Q: What does r2SCAN give for Cu substituting for Ag in AgPd2Sc (P4/mmm, no. 123) (1 in 8)?
A: The density of states N(E) averaged over approximately E_F ± 0.4 eV is 0.472 states/eV per atom.

Q: What does HSE06 give for the (100) surface of BaMgAg (P4/nmm) (11.7 Å film)?
A: The calculated band gap is 0.0 eV.

Task: estimate the MACE-MPA-0 (machine-learned potential) result for the (100) face of Al2GaAs3 (Cmc2_1, no. 36) (12.0 Å film).
Answer: E_surf 0.6 J m-2

Task: estimate the r2SCAN+D3(BJ) result for Y2CF2 (P-3m1, no. 164).
Answer: volume 15 Å3/atom

Task: estimate the r2SCAN result for vacancy-ordered double perovskite Rb2PtCl6 (Fm-3m).
Answer: lattice parameter along the a axis 9.986 Å
In experiments on Rb2PtCl6 (Fm-3m), a = 9.88 Å (K2PtCl6 type).

Q: What does HSE06 give for Al2PAs (P3m1, no. 156)?
A: The calculated maximum bandgap in the neighbourhood of the Fermi energy is 2.328 eV and the calculated HOMO-LUMO energy gap ΔE_HL is 2.328 eV.

Task: estimate the LDA result for Pt6Cu2Zn (Fmmm) (remark: doubtful: it includes the strain energy of another functional's geometry).
Answer: formation energy from the elements -0.2 eV per atom

Q: What does r2SCAN give for the (100) face of RuMoNb6 (I4/mmm, no. 139) (4.5 Å film)?
A: The vacuum work function is 4.3 eV.

Q: What does r2SCAN+rVV10 give for the (10-10) face of CrLiSe2 (P-3m1, no. 164) (9.5 Å film)?
A: The ionisation energy is 5.6 eV.

Q: What does r2SCAN give for Hg substituting for Al in AlTa2C MAX phase (1 in 8)?
A: The substitution energy is 1.2 eV.

Q: What does HSE06 give for the (010) face of La6GeTe3S2 (C2/m, no. 12) (19.3 Å film) (remark: doubtful: it includes the strain energy of another functional's geometry)?
A: The E_surf is 0.8 J m-2.

Q: What does r2SCAN+rVV10 give for Ru substituting for Ir (site 1 of 2) in Rh3Ir3Sc2B4 (P2/m, no. 10) (1 in 6) (remark: doubtful)?
A: The cell spin magnetic moment is 0.958 Bohr magnetons.